Calculated properties

compound & symmetry & functional & result \\
\hline
ordered Sn$_{0.5}$Ge$_{0.5}$Sc$_{2}$Te$_{4}$ & #160 & hybrid DFT (HSE06) & computed E$_{gap}$ 1.20 eV \\
Pb$_2$HgSe$_3$ & Immm & vdW-DF-C09 & cell volume per atom 27.2 Å³ per atom \\